crystal, space group, method, mixing enthalpy with respect to Imm2 B₃As₂Sb and Imm2 B₃P₂Sb [meV/atom]
B₃AsPSb, Cm, OFR2, 3.153